PBE0-D3(BJ)//ωB97X-D3(BJ) predicts that the metathesis reaction SiBr$_4$ + BCl$_3$ → SiBr$_3$Cl + BBrCl$_2$ in the gas phase (remark: not checked against measurements) has a heat of reaction ΔH at 298 K of 6.8 kJ/mol. PW6B95-D3(BJ)//ωB97X-D3(BJ) predicts that the metathesis reaction CuCl + Ga(CH$_3$)$_3$ → Cu(CH$_3$) + Ga(CH$_3$)$_2$Cl in the gas phase (remark: not checked against measurements) has a heat of reaction ΔH at 298 K of -12.0 kJ/mol. r²SCAN-D4//ωB97X-D3(BJ) predicts that the gas-phase protolysis Ti(N(CH3)2)2Cl2 + HCOOH → Ti(N(CH3)2)2(HCOO)Cl + HCl (remark: the same calculation in ωB97M-V missed its lab check on transition metals' reaction enthalpies) has a heat of reaction ΔH at 298 K of 12.3 kJ/mol. PBE0-D3(BJ)//ωB97X-D3(BJ) predicts that SnCl$_2$ + PH$_3$ → Sn(PH$_2$)Cl + HCl (gas-phase protonolysis) has a heat of reaction ΔH at 298 K of 85.4 kJ/mol.